At the HSE level, Cu$_{2}$RbSc$_{3}$O$_{6}$ in C2/m (remark: doubtful: the cell and its end members may not have kept one structure) shows an E$_{mix}$ (ref. ScCuO$_{2}$ and ScRbO$_{2}$, both R$\bar{3}$m) of 129.9 meV atom⁻¹.